First-principles data

Crystal & Symmetry & Theory & Specific surface energy [J/m2] \\
\hline
(0001)-oriented W8Ir2PtC7 surface & P-6m2, #187 & r²SCAN & 1.87 \\
(111)-oriented VW4Ge2Si surface & I4/mcm, #140 & PBEsol & 2.46 \\